Computed values

| Compound | Space group | System | Method | Result |
|---|---|---|---|---|
| Ag2CdSnSTe3 | Cc | - | PBEsol | bulk elastic modulus 45 GPa |
| Y2ZnSnO6 | C2/m | - | r2SCAN | computed direct band gap 3.333 eV |
| Ba1 Ge3 Te4 | Pm, no. 6 | +1.5% equibiaxial strain in (100) | PBEsol | hole eff. mass (directional harmonic avg.) 0.179 m₀; strain-induced change in total energy 2.660 meV per atom; direction-averaged in-plane stress σip (positive for tension) 0.948 GPa |
| As3 Ga1 P1 Sb3 | Cm, no. 8 | cell parameters taken from In₃GaPAs₃ | HSE06 | computed band-gap energy 0.00 eV |
| ordered Ga₀.₆Al₀.₄As | I4̄m2, no. 119 | +3% strain along [100], no Poisson relaxation | r2SCAN | hole eff. mass (directional harmonic avg.) 0.195 m₀; strain-induced change in total energy 8.610 meV per atom; uniaxial stress σ (positive in tension) 4.010 GPa |
| H4 Ni1 Sr2 | I4/mmm, no. 139 | - | HSE06 | density 3.908 g/cm3; mean nearest-neighbor separation 2.035 Å; unit-cell parameter a 3.775 Å; c 14.19 Å; average distance from the Ni site to its 2 nearest neighbors 1.543 Å |
| LuGaCl6 | C2 | on the lattice of InGaCl6 | HSE06+D3 | mean nearest-neighbor separation 2.396 Å; average distance from the Lu site to its 6 nearest neighbors 2.580 Å |
| Ge3Cl2Br4 | P-3m1 | +3.6% biaxial strain in the (0001) plane | r²SCAN+rVV10 | CBM effective mass 0.48 m₀ |